{"compound": "Ge4Te3Se", "space_group": "R3m", "system": "F on the Te site (F_Te)", "method": "the study of a defect in HSE06 (with r2SCAN+rVV10's lattice and size correction)", "ionisation energy of the defect's deepest level with respect to the nearer band edge (HSE06) [eV]": 0.15, "F donor level below the conduction band minimum (HSE06) [eV]": 0.15}
{"compound": "c-In2O3", "system": "W on the In site (W_In)", "method": "the study of a defect in HSE06 (with r2SCAN's lattice and size correction)", "ionisation energy of the defect's deepest level with respect to the nearer band edge (HSE06) [eV]": 0.37}
{"compound": "4H-SiC", "space_group": "P6_3mc", "system": "As on the Si site (As_Si)", "method": "a hydrogen-like model (on r2SCAN's band mass)", "remark": "a hydrogen-like estimate", "ionisation energy of the defect's deepest level with respect to the nearer band edge (HSE06) [eV]": 0.05, "As donor level below the conduction band minimum (HSE06) [eV]": 0.05}
{"compound": "KV3O8", "space_group": "P2_1/m", "system": "F on the O site (F_O)", "method": "the study of a defect in HSE06 (on r2SCAN's structures)", "ionisation energy of the defect's deepest level with respect to the nearer band edge (HSE06) [eV]": 1.10, "dopant donor level below the CBM (HSE06) [eV]": 1.10}